{"compound": "Ni3Si4 (11-20) surface", "space_group": "No. 166", "system": "7.2 Å film", "method": "hybrid DFT (HSE06)", "remark": "doubtful: it includes the strain energy of another functional's geometry", "surface energy [J/m²]": 1.81}
{"compound": "Nb5WMn4", "space_group": "P4/mmm", "system": "(110) surface, 8.7 Å film", "method": "SevenNet-0 (machine-learned potential)", "surface energy [J/m²]": 2.39}
{"compound": "HfPd4In3", "space_group": "I4/mmm", "system": "(100) surface, 11.6 Å film", "method": "hybrid DFT (HSE06)", "remark": "doubtful: it includes the strain energy of another functional's geometry", "surface energy [J/m²]": 1.14}
{"compound": "HfIrAl2 (010) surface", "space_group": "No. 63", "system": "19.1 Å film", "method": "rMS-RPBEl", "remark": "doubtful: it includes the strain energy of another functional's geometry", "surface energy [J/m²]": 1.90}
{"compound": "LaHfRh2 (110) surface", "space_group": "No. 123", "system": "6.9 Å film", "method": "hybrid DFT (HSE06)", "remark": "doubtful: it includes the strain energy of another functional's geometry", "surface energy [J/m²]": 1.13}
{"compound": "AgCu7 (100) surface", "space_group": "No. 139", "system": "5.5 Å film", "method": "hybrid DFT (HSE06)", "remark": "doubtful: it includes the strain energy of another functional's geometry", "surface energy [J/m²]": 1.27}
{"compound": "Co3PdNi (11-20) surface", "space_group": "No. 160", "system": "7.6 Å film", "method": "DFT-PBEsol", "surface energy [J/m²]": 2.32}
{"compound": "Pb3SSeTe", "space_group": "P21/m", "system": "(110) surface, 7.7 Å film", "method": "WC", "remark": "doubtful: it includes the strain energy of another functional's geometry", "surface energy [J/m²]": 0.32}
{"compound": "Y3Pt2AgIn3 (10-10) surface", "space_group": "No. 189", "system": "6.7 Å film", "method": "r2SCAN+rVV10+SOC", "surface energy [J/m²]": 1.65}
{"compound": "GdAuSn (10-10) surface", "space_group": "No. 186", "system": "4.0 Å film", "method": "r2SCAN+SOC", "remark": "doubtful: it includes the strain energy of another functional's geometry", "surface energy [J/m²]": 1.20}
{"compound": "Fe3Co4", "space_group": "I4/mmm", "system": "(101) surface, 8.3 Å film", "method": "DFT-PBEsol", "surface energy [J/m²]": 3.00}
{"compound": "RuPt5Pd4", "space_group": "P4/mmm", "system": "(110) surface, 7.7 Å film", "method": "DFT (r2SCAN)", "surface energy [J/m²]": 2.07}
{"compound": "V8Mo4Cr (110) surface", "space_group": "No. 12", "system": "7.6 Å film", "method": "hybrid DFT (HSE06)", "remark": "doubtful: it includes the strain energy of another functional's geometry", "surface energy [J/m²]": 3.16}
{"compound": "Ti3Ru2Pt", "space_group": "P4/mmm", "system": "(101) surface, 11.7 Å film", "method": "HISS", "remark": "doubtful: it includes the strain energy of another functional's geometry", "surface energy [J/m²]": 2.68}
{"compound": "Ba4In2O (001) surface", "space_group": "No. 141", "system": "15.2 Å film", "method": "DFT (r2SCAN)", "surface energy [J/m²]": 0.53}
{"compound": "InAlBP3 (010) surface", "space_group": "No. 44", "system": "9.2 Å film", "method": "DFT (LDA)", "remark": "doubtful: it includes the strain energy of another functional's geometry", "surface energy [J/m²]": 0.88}